compound  case  functional  remark  Γ→Z conduction valley energy at fraction 0.21 relative to the conduction band edge (undoped host) [eV]  doping-induced change in the energy of the conduction valley at 0.21 of the way along Γ→Z relative to the CBM [eV]  energy of the R-point conduction-band valley above the conduction-band minimum (undoped host) [eV]  change on doping in the energy of the conduction valley at R relative to the band edge [eV]
InAlP$_2$ (P-4m2) with a substitutional Be concentration of 3.4×10²⁰/cm³ (3.12% of Al lattice sites)  long-range-ordered alloy, regularly spaced neutral dopants, constrained to the pristine r2SCAN cell, no SO coupling  r2SCAN meta-GGA  not checked against measurements  0.133  -0.006  0.264  -0.016